Relaxed structures from a DFT study of these cases:
- P on Si's site with added H near the interface of SiO2 on Si(001) (model 3)
- P on Si's site near the interface of SiO2 on Si(001) (model 3)

They can include metastable forms and reference structures, such as a clean host or a free molecule. Learned potentials proposed many of the starting structures, and made any amorphous part.

A periodic cell (H7O69PSi132, charge +2), relaxed in r2SCAN:
209
Lattice="10.8886 0 0 0 10.8886 0 0.5359 0.1607 30.0152" pbc="T T T"
O 8.321 2.714 0.248
O 2.808 8.206 0.151
Si 4.398 4.111 0.601
Si 1.651 7.112 0.575
Si 3.931 9.328 0.601
Si 1.277 1.293 0.686
Si 7.248 1.568 0.748
Si 7.441 7.384 0.745
Si 9.133 9.105 0.718
Si 9.435 3.788 0.816
Si 2.818 5.421 1.836
Si 5.572 8.22 1.933
Si 2.827 0.051 1.954
Si 5.67 2.78 2.047
Si 8.313 5.533 1.963
Si 0.084 8.219 1.96
Si 8.302 10.852 2.092
Si 0.05 2.63 2.166
Si 4.213 6.777 3.244
Si 4.222 1.399 3.313
Si 1.485 4.105 3.307
Si 1.45 9.585 3.323
Si 6.974 4.177 3.383
Si 9.706 6.806 3.365
Si 6.836 9.578 3.396
Si 9.624 1.289 3.502
Si 2.845 8.172 4.632
Si 2.851 2.756 4.687
Si 0.157 5.45 4.73
Si 5.549 5.491 4.717
Si 8.274 8.185 4.69
Si 5.527 0.06 4.758
Si 8.283 2.759 4.763
Si 0.14 10.862 4.809
Si 1.498 1.393 6.079
Si 6.906 1.408 6.107
Si 4.204 4.115 6.064
Si 9.678 4.098 6.094
Si 1.511 6.833 6.056
Si 6.923 6.84 6.074
Si 4.171 9.537 6.051
Si 9.625 9.516 6.102
Si 2.853 5.479 7.446
Si 8.294 5.467 7.43
Si 5.552 8.208 7.434
Si 11.014 8.167 7.44
Si 2.833 10.904 7.442
Si 0.137 2.734 7.465
Si 5.549 2.772 7.459
Si 8.28 10.919 7.455
Si 4.185 1.394 8.787
Si 9.654 1.376 8.825
Si 1.5 4.102 8.804
Si 6.943 4.112 8.803
Si 4.211 6.843 8.811
Si 9.661 6.812 8.797
Si 1.471 9.542 8.799
Si 6.902 9.57 8.805
Si 8.283 8.188 10.132
Si 5.534 0.066 10.156
Si 2.849 2.746 10.19
Si 8.289 2.749 10.187
Si 5.592 5.48 10.161
Si 11.019 5.451 10.157
Si 2.835 8.204 10.182
Si 11.012 10.896 10.192
Si 1.498 1.364 11.548
Si 6.893 1.407 11.539
Si 4.236 4.127 11.521
Si 9.678 4.095 11.541
Si 1.498 6.786 11.516
Si 6.938 6.85 11.521
Si 9.628 9.521 11.513
Si 4.186 9.609 11.521
Si 10.952 8.094 12.839
Si 5.575 8.256 12.827
Si 11.028 2.736 12.914
Si 2.899 5.465 12.894
Si 8.329 5.494 12.887
Si 8.211 10.876 12.855
Si 5.559 2.788 12.95
Si 2.857 10.948 12.964
Si 9.569 1.35 14.13
Si 1.433 9.444 14.133
Si 1.584 4.06 14.247
P 6.958 4.204 14.208
Si 4.274 6.908 14.188
Si 6.895 9.525 14.286
Si 4.236 1.424 14.408
Si 9.669 6.787 14.363
Si 10.878 10.77 15.406
Si 2.819 8.186 15.541
Si 11.14 5.398 15.612
Si 5.784 5.743 15.583
Si 8.266 8.179 15.668
Si 5.585 10.89 15.708
Si 8.235 2.885 15.762
Si 3.06 2.961 15.778
O 1.102 0.865 16.101
H 7.446 3.823 16.678
Si 10.195 3.654 16.825
Si 4.277 4.59 16.854
Si 1.839 6.556 16.922
Si 4.015 9.617 16.919
Si 9.432 9.73 16.934
Si 7.245 1.105 17.019
Si 0.864 1.971 17.268
O 2.378 2.577 17.27
Si 6.947 7.051 17.26
O 3.105 5.62 17.39
O 8.371 10.883 17.443
H 3.116 10.539 17.668
O 5.115 3.993 18.101
H 9.806 4.041 18.195
O 1.117 7.161 18.241
O 10.045 8.958 18.235
O 6.776 1.917 18.349
Si 5.39 8.482 18.391
O 11.211 1.167 18.553
Si 6.348 3.372 18.944
O 7.616 4.394 19.024
O 9.585 6.416 18.967
Si 10.656 7.645 18.99
Si 8.024 5.97 19.187
O 6.011 9.768 19.222
O 4.768 7.463 19.514
Si 10.919 1.193 20.151
O 5.783 3.145 20.413
O 9.327 1.111 20.481
O 11.071 8.099 20.477
O 4.699 0.762 20.733
O 0.643 2.577 20.673
O 7.731 6.334 20.746
Si 5.666 10.36 20.713
O 0.719 10.743 20.764
O 3.222 2.877 21.06
Si 4.549 7.626 21.128
Si 4.701 2.298 21.261
O 1.588 4.928 21.392
Si 10.962 9.409 21.431
O 7.054 10.818 21.366
O 3.023 7.225 21.462
O 4.907 9.164 21.507
Si 8.606 0.204 21.633
Si 1.752 3.31 21.589
O 9.381 9.672 21.676
O 5.504 6.641 21.964
Si 7 6.085 22.188
Si 2.327 6.036 22.314
O 6.981 4.522 22.629
O 5.224 2.465 22.785
O 0.823 9.138 22.824
O 8.749 0.954 23.046
O 1.453 2.815 23.092
O 3.48 5.213 23.098
O 1.354 6.654 23.437
O 7.674 6.945 23.38
Si 6.21 3.467 23.604
H 1.913 3.219 23.835
Si 0.665 8.012 23.973
O 10.01 7.693 24.22
Si 8.103 1.191 24.501
O 7.225 2.549 24.46
Si 3.925 5.101 24.638
O 5.338 4.331 24.661
Si 8.575 7.191 24.701
O 7.201 10.782 24.913
O 2.744 4.206 25.31
O 4.059 6.56 25.309
O 1.316 8.537 25.339
O 9.333 1.409 25.529
O 8.709 5.784 25.512
O 7.973 8.345 25.676
O 5.451 8.816 25.709
H 2.793 10.551 25.799
Si 6.898 9.536 25.91
O 0.761 2.684 26.157
Si 4.553 7.648 26.403
Si 2.138 9.401 26.429
Si 10.163 2.223 26.639
Si 2.041 3.557 26.607
O 9.358 3.591 26.998
Si 8.969 5.169 26.984
O 3.264 8.387 27.054
O 3.125 2.6 27.327
O 5.299 4.143 27.416
O 6.941 10.163 27.417
O 5.411 6.825 27.521
O 1.648 4.764 27.603
O 1.124 9.951 27.576
O 5.391 1.441 27.727
O 10.188 6.018 27.673
O 7.616 5.35 27.848
O 10.367 1.189 27.884
Si 4.576 2.808 27.994
Si 6.029 5.439 28.084
Si 6.163 0.22 28.466
Si 0.582 5.529 28.534
Si 11.032 10.761 28.564
O 9.913 9.738 29.168
O 1.371 6.739 29.271
H 7.683 7.305 29.331
O 5.101 10.193 29.288
O 7.218 0.913 29.479
O 4.414 3.097 29.591
O 10.913 4.472 29.621
H 2.326 2.39 29.699
O 5.759 5.359 29.698
O 0.936 0.325 29.906

A periodic cell (H7O69PSi132, charge +2), relaxed in r2SCAN:
209
Lattice="10.8886 0 0 0 10.8886 0 0.5359 0.1607 30.0152" pbc="T T T"
O 8.312 2.698 0.24
O 2.806 8.186 0.152
Si 4.387 4.097 0.612
Si 1.652 7.094 0.598
Si 3.925 9.308 0.619
Si 1.275 1.281 0.703
Si 9.128 9.09 0.735
Si 7.241 1.554 0.762
Si 9.424 3.77 0.82
Si 7.44 7.371 0.762
Si 2.812 5.402 1.837
Si 5.568 8.203 1.939
Si 2.819 0.028 1.96
Si 5.661 2.761 2.041
Si 8.311 5.512 1.96
Si 0.08 8.198 1.959
Si 8.291 10.836 2.089
Si 10.926 2.616 2.166
Si 4.217 1.377 3.32
Si 1.481 4.082 3.312
Si 4.21 6.754 3.253
Si 1.444 9.56 3.336
Si 6.968 4.156 3.388
Si 9.704 6.782 3.368
Si 6.831 9.559 3.403
Si 9.622 1.261 3.506
Si 2.84 8.144 4.626
Si 2.845 2.731 4.682
Si 8.281 2.729 4.748
Si 0.153 5.425 4.729
Si 5.544 5.462 4.714
Si 8.269 8.159 4.681
Si 5.521 0.033 4.76
Si 0.132 10.839 4.807
Si 1.493 1.367 6.081
Si 6.905 1.386 6.105
Si 4.194 4.087 6.068
Si 9.671 4.066 6.09
Si 1.508 6.807 6.061
Si 6.918 6.817 6.072
Si 4.16 9.507 6.054
Si 9.617 9.487 6.103
Si 5.545 2.74 7.447
Si 2.848 5.447 7.444
Si 8.284 5.433 7.414
Si 11.006 8.137 7.429
Si 5.545 8.178 7.429
Si 2.822 10.873 7.431
Si 8.274 10.889 7.448
Si 11.019 2.705 7.458
Si 9.649 1.345 8.824
Si 4.18 1.363 8.774
Si 1.492 4.068 8.808
Si 6.929 4.087 8.797
Si 4.208 6.81 8.815
Si 9.648 6.776 8.781
Si 1.456 9.514 8.796
Si 6.888 9.548 8.805
Si 11.003 5.418 10.145
Si 8.269 8.147 10.104
Si 2.855 2.702 10.172
Si 8.272 2.717 10.168
Si 5.585 5.444 10.168
Si 2.829 8.176 10.163
Si 5.513 10.927 10.158
Si 11.006 10.861 10.187
Si 1.511 1.33 11.539
Si 6.875 1.385 11.537
Si 4.232 4.077 11.531
Si 9.657 4.058 11.525
Si 1.487 6.762 11.494
Si 6.932 6.828 11.525
Si 9.594 9.48 11.489
Si 4.165 9.579 11.529
Si 10.941 8.069 12.802
Si 5.556 8.23 12.83
Si 8.176 10.817 12.816
Si 11.031 2.688 12.855
Si 2.878 5.427 12.867
Si 8.332 5.477 12.878
Si 5.553 2.752 12.985
Si 2.846 10.899 12.989
Si 9.545 1.308 14.056
Si 1.536 4.034 14.202
Si 4.239 6.871 14.171
Si 1.36 9.419 14.15
P 6.967 4.219 14.252
Si 9.691 6.761 14.334
Si 6.874 9.504 14.301
Si 4.218 1.393 14.456
Si 8.342 2.778 15.427
Si 10.807 10.756 15.422
Si 2.708 8.069 15.511
Si 11.111 5.347 15.611
Si 5.75 5.738 15.598
Si 8.291 8.156 15.621
Si 2.986 2.951 15.734
Si 5.514 10.798 15.781
O 1.045 0.853 16.096
H 7.292 2.035 16.173
Si 10.057 3.635 16.773
Si 4.255 4.522 16.808
Si 3.859 9.522 16.86
Si 1.817 6.45 16.955
Si 9.402 9.672 16.962
Si 0.772 1.986 17.225
O 2.267 2.631 17.232
Si 6.974 7.052 17.219
O 3.127 5.563 17.426
H 3.029 10.428 17.704
O 8.264 10.671 17.653
Si 6.755 0.348 17.776
O 5.112 3.767 17.966
H 9.678 4.002 18.143
Si 5.369 8.47 18.229
O 10.102 8.868 18.193
O 1.136 7.044 18.308
O 11.15 1.205 18.536
O 6.745 1.774 18.535
Si 6.321 3.314 18.924
O 7.571 4.355 18.858
O 9.571 6.364 18.982
Si 10.667 7.576 19.004
O 5.989 10.088 18.969
Si 8 5.923 19.141
O 4.956 7.563 19.508
Si 10.923 1.258 20.137
O 5.749 3.314 20.412
O 9.339 1.219 20.51
O 11.05 8.105 20.48
O 4.684 0.929 20.646
O 0.672 2.646 20.621
Si 5.646 10.548 20.622
O 7.679 6.226 20.701
O 0.697 10.78 20.722
O 3.205 3 21.087
Si 4.626 7.724 21.103
O 7.071 10.911 21.205
Si 4.684 2.445 21.263
O 4.913 9.313 21.325
O 1.59 5.04 21.368
O 3.107 7.286 21.391
Si 10.935 9.446 21.393
Si 8.608 0.273 21.614
Si 1.718 3.419 21.578
O 9.347 9.725 21.607
O 5.593 6.844 22.022
Si 7.036 6.126 22.202
Si 2.376 6.129 22.28
O 6.923 4.585 22.682
O 5.234 2.5 22.774
O 0.773 9.222 22.799
O 8.668 0.965 23.048
O 1.368 2.93 23.066
O 3.511 5.29 23.074
O 7.837 6.965 23.318
O 1.425 6.784 23.391
Si 6.182 3.501 23.649
H 1.787 3.331 23.837
Si 0.716 8.113 23.977
O 10.096 7.732 24.322
Si 8.065 1.205 24.529
O 7.2 2.575 24.482
Si 3.878 5.131 24.642
O 5.272 4.327 24.691
Si 8.637 7.215 24.713
O 7.157 10.8 24.922
O 2.666 4.24 25.259
O 4.021 6.575 25.33
O 1.443 8.686 25.273
O 9.32 1.416 25.517
O 8.72 5.803 25.511
O 7.97 8.37 25.637
O 5.444 8.801 25.709
Si 6.88 9.539 25.921
H 2.893 10.64 25.957
O 0.752 2.674 26.151
Si 4.545 7.647 26.433
Si 2.189 9.466 26.48
Si 10.153 2.22 26.644
Si 2.027 3.564 26.592
O 9.35 3.594 26.977
Si 8.977 5.177 26.989
O 3.268 8.397 27.09
O 3.15 2.624 27.264
O 5.332 4.13 27.413
O 6.929 10.155 27.423
O 5.411 6.811 27.524
O 1.644 4.759 27.597
O 1.102 9.952 27.576
O 5.376 1.423 27.728
O 10.202 6.017 27.667
O 7.623 5.364 27.842
O 10.346 1.177 27.875
Si 4.581 2.806 27.988
Si 6.038 5.429 28.101
Si 6.149 0.21 28.486
Si 0.583 5.516 28.549
Si 11.011 10.756 28.581
O 9.9 9.727 29.175
O 1.375 6.717 29.284
H 7.685 7.298 29.345
O 5.091 10.174 29.295
O 7.209 0.906 29.48
O 4.396 3.103 29.574
O 10.896 4.444 29.606
H 2.331 2.366 29.707
O 5.763 5.342 29.705
O 0.922 0.327 29.907

A periodic cell (H7O69PSi132, charge +1, net moment 1 μB), relaxed in r2SCAN:
209
Lattice="10.8886 0 0 0 10.8886 0 0.5359 0.1607 30.0152" pbc="T T T"
O 2.82 8.185 0.146
O 8.33 2.7 0.237
Si 4.402 4.104 0.629
Si 1.665 7.095 0.596
Si 3.937 9.309 0.618
Si 1.292 1.274 0.708
Si 9.144 9.09 0.733
Si 7.255 1.561 0.761
Si 9.447 3.767 0.82
Si 7.459 7.368 0.755
Si 2.824 5.406 1.842
Si 5.585 8.202 1.928
Si 2.839 0.027 1.963
Si 5.684 2.766 2.046
Si 8.335 5.511 1.954
Si 0.097 8.201 1.957
Si 8.306 10.838 2.082
Si 0.056 2.612 2.166
Si 4.231 6.756 3.249
Si 4.239 1.378 3.317
Si 1.499 4.079 3.312
Si 1.465 9.559 3.336
Si 6.997 4.155 3.387
Si 9.725 6.781 3.364
Si 6.85 9.556 3.395
Si 9.641 1.256 3.503
Si 2.862 8.145 4.623
Si 2.867 2.73 4.679
Si 8.306 2.726 4.746
Si 0.173 5.425 4.725
Si 5.569 5.461 4.705
Si 8.289 8.157 4.674
Si 5.543 0.032 4.752
Si 0.154 10.838 4.803
Si 4.186 9.508 6.048
Si 1.516 1.365 6.076
Si 6.929 1.379 6.096
Si 4.221 4.089 6.058
Si 9.697 4.063 6.086
Si 1.531 6.806 6.053
Si 6.942 6.811 6.065
Si 9.641 9.482 6.093
Si 5.576 2.742 7.432
Si 2.874 5.449 7.432
Si 8.312 5.43 7.41
Si 0.139 8.135 7.421
Si 5.57 8.171 7.417
Si 2.849 10.874 7.425
Si 8.298 10.88 7.437
Si 0.158 2.705 7.454
Si 9.668 1.343 8.808
Si 4.215 1.368 8.757
Si 1.526 4.072 8.797
Si 6.957 4.083 8.791
Si 4.229 6.812 8.807
Si 9.68 6.769 8.777
Si 1.481 9.512 8.783
Si 6.925 9.523 8.791
Si 11.041 5.416 10.142
Si 8.299 8.123 10.109
Si 5.553 10.916 10.114
Si 2.899 2.717 10.156
Si 8.303 2.715 10.162
Si 5.611 5.447 10.151
Si 2.845 8.174 10.159
Si 11.028 10.862 10.161
Si 1.534 1.347 11.489
Si 6.902 1.358 11.501
Si 4.274 4.087 11.528
Si 9.694 4.062 11.516
Si 1.513 6.758 11.511
Si 6.956 6.797 11.534
Si 9.638 9.468 11.47
Si 4.195 9.594 11.487
Si 11.08 2.696 12.831
Si 10.963 8.069 12.823
Si 5.578 8.24 12.783
Si 8.224 10.807 12.781
Si 5.602 2.731 12.939
Si 2.93 5.444 12.887
Si 8.348 5.429 12.898
Si 2.861 10.926 12.921
Si 9.623 1.282 14.009
Si 1.427 9.446 14.115
Si 1.561 4.058 14.21
P 7.027 4.087 14.243
Si 4.259 6.942 14.175
Si 6.884 9.516 14.245
Si 9.652 6.784 14.345
Si 4.223 1.402 14.378
Si 8.389 2.641 15.43
Si 6.088 6.057 15.406
Si 10.881 10.751 15.37
Si 2.816 8.209 15.511
Si 11.112 5.394 15.582
Si 2.974 2.909 15.749
Si 8.233 8.178 15.657
Si 5.581 10.888 15.671
H 5.132 4.917 15.947
O 1.042 0.91 16.089
Si 10.058 3.665 16.734
Si 7.247 1.172 16.885
Si 1.785 6.606 16.868
Si 4 9.645 16.901
Si 9.391 9.771 16.895
Si 4.076 4.493 16.98
Si 0.744 2.008 17.247
O 2.264 2.627 17.271
O 3.068 5.682 17.383
Si 6.911 7.17 17.361
O 8.354 10.958 17.401
H 3.088 10.6 17.593
H 9.588 4.044 18.076
O 6.749 2.069 18.153
O 5.065 4.123 18.177
O 1.078 7.229 18.191
O 9.983 9.008 18.221
Si 5.355 8.576 18.434
O 11.119 1.208 18.546
Si 6.342 3.434 18.916
O 7.578 4.48 18.975
O 9.58 6.45 18.968
Si 10.625 7.702 18.957
Si 8.01 6.048 19.199
O 5.952 9.866 19.274
O 4.728 7.55 19.554
Si 10.89 1.251 20.15
O 5.843 3.084 20.385
O 11.059 8.155 20.441
O 9.306 1.2 20.529
O 0.669 2.626 20.636
O 4.628 0.787 20.811
O 7.751 6.353 20.777
Si 5.634 10.415 20.777
O 0.687 10.797 20.757
O 3.255 2.99 20.985
Si 4.547 7.672 21.17
Si 4.698 2.344 21.254
O 1.581 4.979 21.397
Si 10.931 9.453 21.405
O 7.025 10.915 21.4
O 3.021 7.279 21.513
Si 1.777 3.361 21.552
O 4.931 9.196 21.586
O 9.344 9.715 21.634
Si 8.587 0.259 21.654
O 5.506 6.657 21.968
Si 7.004 6.111 22.208
Si 2.313 6.078 22.338
O 6.986 4.544 22.637
O 5.189 2.54 22.781
O 0.782 9.173 22.801
O 1.52 2.812 23.044
O 8.76 0.955 23.089
O 3.459 5.245 23.12
O 1.318 6.692 23.441
O 7.671 6.966 23.404
Si 6.2 3.501 23.615
H 1.963 3.212 23.801
Si 0.647 8.063 23.97
O 9.995 7.753 24.242
Si 8.081 1.197 24.53
O 7.197 2.552 24.455
O 5.341 4.378 24.669
Si 3.908 5.114 24.659
Si 8.573 7.216 24.727
O 7.171 10.788 24.921
O 2.744 4.178 25.301
O 4.016 6.567 25.34
O 1.335 8.603 25.308
O 8.734 5.807 25.524
O 9.295 1.42 25.569
O 7.954 8.358 25.7
O 5.431 8.813 25.719
H 2.817 10.587 25.833
Si 6.872 9.544 25.93
O 0.746 2.676 26.156
Si 4.529 7.655 26.429
Si 2.137 9.437 26.438
Si 2.025 3.554 26.609
Si 10.15 2.231 26.668
O 9.357 3.609 27.006
Si 8.966 5.186 27.004
O 3.241 8.405 27.066
O 3.106 2.607 27.343
O 5.276 4.148 27.419
O 6.921 10.175 27.426
O 5.386 6.828 27.538
O 1.622 4.785 27.565
O 1.101 9.975 27.56
O 5.37 1.442 27.733
O 10.173 6.031 27.712
O 7.592 5.358 27.827
O 10.358 1.2 27.908
Si 4.56 2.811 28.013
Si 6.009 5.439 28.099
Si 6.146 0.228 28.488
Si 0.58 5.523 28.551
Si 11.023 10.765 28.585
O 9.913 9.731 29.173
O 1.384 6.718 29.284
H 7.707 7.29 29.338
O 5.09 10.19 29.297
O 7.21 0.921 29.479
O 4.413 3.099 29.604
O 10.93 4.433 29.609
H 2.344 2.361 29.714
O 5.76 5.35 29.707
O 0.946 0.314 29.911

A periodic cell (H7O69PSi132), relaxed in r2SCAN:
209
Lattice="10.8886 0 0 0 10.8886 0 0.5359 0.1607 30.0152" pbc="T T T"
O 2.796 8.17 0.126
O 8.311 2.685 0.224
Si 4.377 4.093 0.639
Si 1.643 7.082 0.588
Si 3.913 9.294 0.598
Si 1.258 1.259 0.707
Si 7.427 7.346 0.724
Si 9.11 9.073 0.696
Si 7.23 1.557 0.76
Si 9.432 3.743 0.815
Si 2.787 5.387 1.83
Si 8.301 5.488 1.926
Si 0.058 8.181 1.93
Si 5.553 8.172 1.905
Si 2.806 10.891 1.944
Si 5.652 2.745 2.043
Si 8.27 10.81 2.058
Si 10.911 2.584 2.169
Si 4.192 6.728 3.231
Si 4.203 1.349 3.299
Si 1.463 4.057 3.299
Si 9.685 6.757 3.336
Si 1.425 9.531 3.31
Si 6.966 4.131 3.369
Si 6.813 9.527 3.371
Si 9.6 1.218 3.487
Si 2.813 8.11 4.596
Si 2.824 2.695 4.656
Si 8.258 2.685 4.723
Si 0.122 5.393 4.7
Si 5.518 5.416 4.68
Si 8.242 8.12 4.65
Si 5.497 10.881 4.728
Si 0.108 10.795 4.782
Si 1.469 1.328 6.042
Si 4.175 4.037 6.042
Si 1.478 6.771 6.025
Si 6.88 6.768 6.026
Si 4.133 9.468 6.018
Si 6.881 1.336 6.074
Si 9.643 4.024 6.053
Si 9.593 9.44 6.071
Si 5.515 2.673 7.42
Si 10.989 2.658 7.411
Si 2.817 5.406 7.395
Si 8.232 5.374 7.363
Si 5.507 8.119 7.378
Si 10.97 8.085 7.401
Si 2.79 10.829 7.389
Si 8.241 10.828 7.413
Si 4.16 1.278 8.749
Si 1.463 4.027 8.743
Si 9.583 6.715 8.72
Si 9.616 1.297 8.769
Si 6.888 4.029 8.762
Si 4.162 6.769 8.774
Si 1.424 9.477 8.752
Si 6.861 9.455 8.753
Si 8.231 2.641 10.118
Si 2.833 2.666 10.092
Si 10.928 5.349 10.056
Si 5.537 5.402 10.114
Si 2.779 8.134 10.127
Si 8.218 8.06 10.083
Si 5.485 10.787 10.114
Si 10.961 10.813 10.133
Si 6.849 1.246 11.447
Si 1.488 1.301 11.437
Si 1.359 6.733 11.383
Si 9.554 9.415 11.433
Si 4.197 4.027 11.46
Si 9.608 4.003 11.459
Si 6.89 6.723 11.52
Si 4.155 9.451 11.544
Si 2.737 5.398 12.689
Si 10.981 2.622 12.76
Si 5.582 2.663 12.824
Si 10.86 8.021 12.784
Si 8.145 10.704 12.79
Si 8.235 5.31 12.863
Si 5.517 8.054 12.91
Si 2.831 10.9 12.876
Si 9.552 1.215 13.983
Si 1.34 9.459 14.014
Si 1.427 4.046 14.068
Si 4.006 6.727 14.134
P 6.871 4.004 14.152
Si 4.209 1.409 14.304
Si 9.523 6.722 14.295
Si 6.807 9.443 14.327
Si 8.325 2.633 15.333
Si 2.724 8.239 15.377
Si 10.865 10.745 15.354
Si 3.053 3.106 15.505
Si 11.038 5.401 15.502
Si 8.174 8.086 15.73
Si 5.552 10.941 15.712
Si 4.154 5.162 15.899
O 1.075 0.854 16.064
Si 10.057 3.615 16.615
H 7.289 4.468 16.674
Si 1.734 6.65 16.743
Si 4.004 9.557 16.825
Si 7.312 1.207 16.93
Si 9.402 9.713 16.877
O 2.378 2.759 17.005
O 3.043 5.711 17.042
Si 0.891 2.073 17.12
Si 6.072 5.204 17.114
O 8.379 10.916 17.378
H 3.075 10.416 17.615
Si 7.088 7.199 17.691
H 9.562 3.991 17.951
O 1.188 7.261 18.149
O 10.044 8.994 18.213
O 7.043 2.121 18.263
Si 5.371 8.586 18.448
O 0.479 1.362 18.522
O 5.583 4.358 18.455
Si 10.793 7.761 18.979
Si 6.716 3.443 19.155
O 9.838 6.462 19.175
O 5.811 9.976 19.227
O 7.991 4.445 19.402
Si 8.289 6.066 19.472
O 4.681 7.625 19.588
Si 11.067 1.378 20.11
O 0.405 8.315 20.41
O 9.473 1.31 20.481
O 6.099 2.943 20.54
O 0.815 2.753 20.628
Si 5.708 10.455 20.773
O 0.851 10.938 20.778
O 4.679 0.789 20.997
O 3.431 3.084 20.962
O 8.021 6.452 21.034
Si 4.649 7.713 21.205
O 7.17 10.958 21.204
Si 4.82 2.366 21.333
O 1.743 5.078 21.381
Si 11.089 9.582 21.392
Si 1.949 3.46 21.522
Si 8.701 0.353 21.558
O 5.165 9.192 21.64
O 9.494 9.829 21.582
O 3.132 7.409 21.66
O 5.595 6.609 21.899
Si 7.083 6.157 22.32
Si 2.403 6.162 22.381
O 7.077 4.589 22.752
O 0.85 9.252 22.83
O 5.205 2.623 22.886
O 8.737 1.034 23.018
O 1.692 2.89 23.01
O 3.526 5.312 23.181
O 1.335 6.735 23.44
O 7.571 7.053 23.573
Si 6.253 3.554 23.7
H 2.147 3.265 23.771
Si 0.662 8.109 23.959
O 9.996 7.799 24.195
Si 8.11 1.208 24.491
O 7.229 2.568 24.526
Si 3.955 5.149 24.717
O 5.405 4.448 24.753
Si 8.608 7.276 24.791
O 7.223 10.781 24.886
O 2.794 4.186 25.324
O 1.324 8.6 25.335
O 4.014 6.6 25.404
O 9.346 1.401 25.515
O 8.796 5.85 25.551
O 5.501 8.805 25.726
O 8.053 8.417 25.805
H 2.78 10.623 25.797
Si 6.924 9.572 25.938
O 0.75 2.683 26.117
Si 2.139 9.467 26.432
Si 4.561 7.695 26.461
Si 10.16 2.227 26.631
Si 2.016 3.561 26.595
O 9.357 3.6 26.974
Si 8.957 5.175 27.012
O 3.284 8.486 27.067
O 3.061 2.604 27.364
O 5.205 4.171 27.439
O 6.922 10.236 27.416
O 1.58 4.793 27.533
O 5.39 6.855 27.585
O 1.111 9.992 27.567
O 5.329 1.456 27.732
O 7.555 5.315 27.794
O 10.126 6.014 27.781
O 10.355 1.204 27.88
Si 4.515 2.818 28.026
Si 5.984 5.439 28.112
Si 6.114 0.247 28.483
Si 0.562 5.501 28.563
Si 11.001 10.766 28.572
O 9.885 9.724 29.137
O 1.374 6.702 29.272
H 7.672 7.27 29.306
O 5.072 10.179 29.277
O 7.17 0.94 29.476
O 4.376 3.091 29.616
O 10.951 4.392 29.62
H 2.306 2.341 29.706
O 5.756 5.329 29.721
O 0.892 0.309 29.918
